[r2SCAN + spin-orbit coupling] HgMgTe2 [I-42d]: intrinsic a-axis conductivity normalised by the relaxation time τ at 600 K = 0.00014 ×10¹⁸ per Ω m s, intrinsic a-axis conductivity normalised by the relaxation time τ at 900 K = 0.0074 ×10¹⁸ per Ω m s, σc/τ (undoped, 600 K) = 0.00013 ×10¹⁸ per Ω m s, σc/τ (undoped, 900 K) = 0.0070 ×10¹⁸ per Ω m s
[r2SCAN+rVV10] CuIn3Sb2Te2 [P-4m2], absolute temperature 300 K: percentage ratio of third-order to harmonic forces under classical thermal sampling = 20, percent of heat-carrying phonon scattering due to four-phonon processes = 20, tunnelling contribution as a percentage of thermal conductivity = 1
[HSE06 + spin-orbit coupling] Ba2HfS4 [I4/mmm], hole transport: thermopower at room temperature for a doping level of 1e+18 cm⁻³ = 595 μV K⁻¹, thermopower at room temperature for a doping level of 1e+19 cm⁻³ = 398 μV K⁻¹, thermopower at room temperature for a doping level of 1e+20 cm⁻³ = 215 μV K⁻¹, thermopower at room temperature for a doping level of 1e+21 cm⁻³ = 100 μV K⁻¹
[r2SCAN+rVV10] chromium antimony triselenide [P2_1/m], absolute temperature 600 K: 50% quantile of the κL-weighted phonon frequency distribution for a 100 nm grain size = 45 cm⁻¹, 90% quantile of the κL-weighted phonon frequency distribution for a 100 nm grain size = 106 cm⁻¹